Calculated properties

orthorhombic V$_6$AuSn [No. 38] was studied in r2SCAN, where its electric field gradient V$_{zz}$ at Au equals -1.55 ×10²¹ V/m², its Au quadrupolar asymmetry parameter η$_Q$ equals 0.05, its magnitude of the Au quadrupole coupling constant equals 20.5 MHz and its highest-frequency Au NQR line equals 10.3 MHz.
Within r2SCAN, a neutral Al vacancy in Au2TiAl [Fm-3m] (Al-rich) is found to have an unrelaxed defect formation energy of 1.52 eV.
monoclinic Cr(BF$_4$)$_2$ [No. 15] (for T = 300 K) was studied in r2SCAN+U, where its lattice component of thermal conductivity (κ$_l$) equals 1.1 W/m·K, its κ$_{lat}$ without phonon-isotope scattering equals 1.1 W/m·K and its anharmonic linewidth/frequency (heat-capacity-weighted, %) equals 5.1.
Mobile electrons in orthorhombic SnGeTe$_2$ [No. 62] was studied in HSE06+SOC, where its Seebeck coefficient at 900 K and a carrier concentration of 1e+18 cm⁻³ equals -160 μV/K, its Seebeck coefficient at 900 K and a carrier concentration of 1e+19 cm⁻³ equals -293 μV/K, its Seebeck coefficient at 900 K and a carrier concentration of 1e+20 cm⁻³ equals -222 μV/K and its Seebeck coefficient at 900 K and a carrier concentration of 1e+21 cm⁻³ equals -96 μV/K.